PdAg12Au3 (space group P4/mmm) by DFT-r2SCAN -> Re(ε) at 633 nm -14, imaginary part of the dielectric constant at a wavelength of 633 nm 3.9
cubic Pd7Ga (space group Fm-3m) by DFT-r2SCAN -> Re(ε) at 633 nm -14, imaginary part of the dielectric constant at a wavelength of 633 nm 17